Computed values

Sr2YNbO6 (No. 14) was studied in PBE0, where its electronic permittivity equals 3.98.